Simulation summary

formula, case, method, remark, result
α-cristobalite SiO2(101) surface with 4.9 single silanol groups/nm², "reaction O-InMe2* + tBuOH → O-InMe(OtBu)* + CH4 (co-reactant's ligand exchange; following O-H* + InMe3 → O-InMe2* + CH4; the grafted In is bonded to one O and one OH of the surface), lateral cell size 1.63 nm²", RPBE//r2SCAN+rVV10, not checked against measurements, "adsorption energy before reaction (negative if bound) -0.23 eV; reaction energy (from the separated reactants to the separated products) -0.70 eV; reaction energy (from the separated reactants to the adsorbed products, before desorption) -0.58 eV; desorption energy of the gaseous product -0.12 eV"
H-covered Ge(001)-2×1, "reaction SnCl2(g) + H* → SnHCl2* (insertion in a surface bond) at a surface Ge atom, 2.56 nm² cell", HSE06-D3(BJ)//r2SCAN+rVV10 with a ωB97M-V cluster correction, not checked against measurements, adsorption energy before reaction (negative if bound) -0.81 eV; reaction energy (from the separated reactants to the product) -0.74 eV